DFT results

When CaAg (010) (Cmcm) on top of Ag2BaSnSe4 (010) (I222) is calculated with r²SCAN+rVV10, the shortest film–substrate distance is 2.79 Å and the interface dipole barrier is -1.63 eV. We ran r²SCAN+rVV10 on TaN (100) (Fm-3m) on top of Si3N4 (10-10) (P31c) and found that its shortest film–substrate distance is 1.68 Å and its interface dipole barrier is -2.79 eV. We ran r²SCAN+rVV10 on P4/mmm NbRu(101) on Pnma MgB4(101) and found that its shortest film–substrate distance is 2.33 Å and its interface dipole barrier is 1.96 eV. We ran r²SCAN+rVV10 on Cu3Al (100) (Pmmn) on top of Ho2O2Se (0001) (P-3m1) and found that its shortest film–substrate distance is 1.85 Å and its interface dipole barrier is 1.26 eV. When Cu3Sn (100) (Pmmn) on top of SnO2 (101) (P4_2/mnm) is calculated with r²SCAN+rVV10, the shortest film–substrate distance is 1.96 Å and the interface dipole barrier is -1.17 eV. When MoO2 (100) (P4_2/mnm) on top of La4Ti3O12 (0001) (R-3) is calculated with r²SCAN+rVV10, the shortest film–substrate distance is 2.64 Å and the interface dipole barrier is 0.79 eV. We ran r²SCAN+rVV10 on P-421c Pd4Se(001) on I23 Bi12GeO20(100) and found that its shortest film–substrate distance is 2.07 Å. We ran r²SCAN+rVV10 on R-3m PtTe(0001) on P42/mmc PtS(101) and found that its shortest film–substrate distance is 2.59 Å and its interface dipole barrier is -0.48 eV. We ran r²SCAN+rVV10 on YGa2 (0001) (P6/mmm) on top of ZrO2 (100) (Pca2_1) and found that its shortest film–substrate distance is 2.14 Å and its interface dipole barrier is -0.31 eV. When ScNi2 (111) (Fd-3m) on top of BN (0001) (P6_3/mmc) is calculated with r²SCAN+rVV10, the shortest film–substrate distance is 2.14 Å and the interface dipole barrier is 1.25 eV. When WN (0001) (P-6m2) on top of Mg3Nb6O11 (11-20) (P-3m1) is calculated with r²SCAN+rVV10, the shortest film–substrate distance is 2.10 Å and the interface dipole barrier is 3.68 eV. When Sb2Se3 (101) (Pnma) on top of Cu3NbS4 (110) (P-43m) is calculated with r²SCAN+rVV10, the shortest film–substrate distance is 2.31 Å.